Computed values

A surface Hf atom (bonded to 5 O and H, and to Si of the adsorbate; 0.9 Å below the adsorbate-free surface's top heavy atom) beside intact adsorbed SiHMe3 on bare monoclinic HfO2(001) (coverage 0.95 per nm²) was studied in HSE06 ΔSCF on r²SCAN+rVV10 geometries (remark: its lab check passed, but had no case like this; the surface is metastable, as it has a lower form; its calibration, in a metal, may not carry over; at best metastable, as a reacted form is lower; less sure for a transition metal in a compound), where its core-level Hf 4f7/2 binding energy (from the vacuum level of the adsorbate-free surface, calibrated to one measured line) equals 22.12 eV.